Calculated properties

- orthorhombic W<sub>2</sub>Re in Cmmm: PBEsol D(E) averaged from about 0.2 eV below to about 0.2 eV above E<sub>F</sub> 0.716 states/eV per atom
- rhombohedral BaPt<sub>3</sub> in R-3m: BEEF-vdW (remark: doubtful) D(E) averaged from about 0.2 eV below to about 0.2 eV above E<sub>F</sub> 0.606 states/eV per atom, average v<sub>F</sub> 5.403 10⁵ m/s
- trigonal Al<sub>3</sub>Ru<sub>2</sub> in P-3m1: AM05 D(E) averaged from about 0.2 eV below to about 0.2 eV above E<sub>F</sub> 0.380 states/eV per atom
- V3Mo2 in R-3m, -2.25% uniaxial strain along [0001]: PBEsol D(E) averaged from about 0.2 eV below to about 0.2 eV above E<sub>F</sub> 0.945 states/eV per atom, elastic strain energy 2.878 meV/atom, longitudinal stress in uniaxial tension (+) or compression (−) -2.497 GPa
- orthorhombic VHf<sub>2</sub>NbC<sub>4</sub> in Cmmm: HSE12s D(E) averaged from about 0.2 eV below to about 0.2 eV above E<sub>F</sub> 0.314 states/eV per atom
- orthorhombic MnFeB<sub>2</sub> in Amm2, +3% (001) biaxial strain: r²SCAN D(E) averaged from about 0.2 eV below to about 0.2 eV above E<sub>F</sub> 0.329 states/eV per atom, average v<sub>F</sub> 4.300 10⁵ m/s, spin polarization P close to the Fermi level -14.33 %, maximum atom-resolved spin moment 2.663 μ_B, elastic strain energy 23.71 meV/atom, average in-plane stress (tensile positive) 14.71 GPa
- tetragonal Pt<sub>3</sub>Cu in I4/mmm, with the lattice vectors of Co<sub>3</sub>Cu: LDA D(E) averaged from about 0.2 eV below to about 0.2 eV above E<sub>F</sub> 0.825 states/eV per atom, average v<sub>F</sub> 3.686 10⁵ m/s
- hexagonal Sc<sub>2</sub>SeS in P6<sub>3</sub>/mmc: r2SCAN+rVV10 D(E) averaged from about 0.2 eV below to about 0.2 eV above E<sub>F</sub> 0.371 states/eV per atom
- orthorhombic Ni<sub>2</sub>Te in Cmcm, +1.5% (010) biaxial strain: r2SCAN+rVV10 D(E) averaged from about 0.2 eV below to about 0.2 eV above E<sub>F</sub> 1.069 states/eV per atom, elastic strain energy 2.156 meV/atom, average in-plane stress (tensile positive) 1.205 GPa
- hexagonal Sc<sub>2</sub>GeSe in P6<sub>3</sub>/mmc: AM05 D(E) averaged from about 0.2 eV below to about 0.2 eV above E<sub>F</sub> 0.260 states/eV per atom
- ZnSbAs in P3m1: HSE06 D(E) averaged from about 0.2 eV below to about 0.2 eV above E<sub>F</sub> 0.319 states/eV per atom, average v<sub>F</sub> 9.548 10⁵ m/s
- orthorhombic Ta<sub>2</sub>PtPd in Amm2, with the lattice vectors of Zr<sub>2</sub>PtPd: r²SCAN D(E) averaged from about 0.2 eV below to about 0.2 eV above E<sub>F</sub> 1.171 states/eV per atom, average v<sub>F</sub> 2.474 10⁵ m/s, directionally averaged bare plasma frequency 3.834 eV, orientation-averaged ρλ product 11.35 10⁻¹⁶ Ω m²
- hexagonal SrMg<sub>3</sub>Cu<sub>2</sub> in P6/mmm: HSE06 D(E) averaged from about 0.2 eV below to about 0.2 eV above E<sub>F</sub> 0.514 states/eV per atom
- hexagonal SrSn<sub>5</sub> in P6/mmm: rev-vdW-DF2 D(E) averaged from about 0.2 eV below to about 0.2 eV above E<sub>F</sub> 0.469 states/eV per atom
- trigonal Cu4SSeTe2 in #156, +1% (10-10) biaxial strain: SCAN+rVV10 D(E) averaged from about 0.2 eV below to about 0.2 eV above E<sub>F</sub> 0.708 states/eV per atom
- monoclinic TaCoRh in C2/m, -1% (001) biaxial strain: PBEsol D(E) averaged from about 0.2 eV below to about 0.2 eV above E<sub>F</sub> 0.748 states/eV per atom, elastic strain energy 3.877 meV/atom, average in-plane stress (tensile positive) -4.703 GPa
- cubic TiRh<sub>2</sub>Zn in Fm-3m: PBEsol D(E) averaged from about 0.2 eV below to about 0.2 eV above E<sub>F</sub> 0.155 states/eV per atom, average v<sub>F</sub> 4.574 10⁵ m/s, directionally averaged bare plasma frequency 2.442 eV, orientation-averaged ρλ product 43.79 10⁻¹⁶ Ω m²
- tetragonal HfTiIn in P4/nmm: rev-vdW-DF2 D(E) averaged from about 0.2 eV below to about 0.2 eV above E<sub>F</sub> 0.960 states/eV per atom
- monoclinic Pd<sub>5</sub>Sn in C2/m, -1.5% (010) biaxial strain: HSE06 D(E) averaged from about 0.2 eV below to about 0.2 eV above E<sub>F</sub> 0.361 states/eV per atom, elastic strain energy 3.569 meV/atom, average in-plane stress (tensile positive) -2.765 GPa
- trigonal BaY<sub>2</sub>Se<sub>3</sub> in P-3m1: r²SCAN D(E) averaged from about 0.2 eV below to about 0.2 eV above E<sub>F</sub> 0.417 states/eV per atom, Hill shear modulus 34.33 GPa, Young's modulus (Voigt–Reuss–Hill average) 87.62 GPa, c<sub>11</sub> 106.0 GPa, c<sub>12</sub> 33.63 GPa, c<sub>13</sub> 52.19 GPa
- hexagonal Zr<sub>3</sub>Cu<sub>2</sub>NiGa<sub>3</sub> in P-62m: HISS D(E) averaged from about 0.2 eV below to about 0.2 eV above E<sub>F</sub> 0.302 states/eV per atom
- AlW4 in I4/m: HSE06 D(E) averaged from about 0.2 eV below to about 0.2 eV above E<sub>F</sub> 0.352 states/eV per atom
- VFeRhPt in Pmmm, +1% uniaxial strain along [001]: optB88-vdW (remark: doubtful) D(E) averaged from about 0.2 eV below to about 0.2 eV above E<sub>F</sub> 0.564 states/eV per atom, average v<sub>F</sub> 3.577 10⁵ m/s, spin polarization P close to the Fermi level -70.03 %, maximum atom-resolved spin moment 2.702 μ_B
- orthorhombic Ag<sub>3</sub>Pt<sub>5</sub> in Amm2, with the lattice vectors of Ag<sub>3</sub>Au<sub>5</sub>: r²SCAN D(E) averaged from about 0.2 eV below to about 0.2 eV above E<sub>F</sub> 0.696 states/eV per atom